The recoil ejection of Ge from the surface of O-modified Ge(100) (0.8 O atoms/nm² added to the clean p(2×2) buckled-dimer surface) (outward normal recoil of Ge (2 Ge-Ge, 1 Ge-O surface bonds, depth 0.07 Å below the top atom), cell area 1.28 nm², 0 K) was studied in r2SCAN meta-GGA (remark: Bader's method divides the host's own bonds unreliably), where its Bader charge on the kicked Ge atom before the kick equals 0.64 e and its mean Bader charge on the bonded Ge neighbors before the kick equals -0.08 e.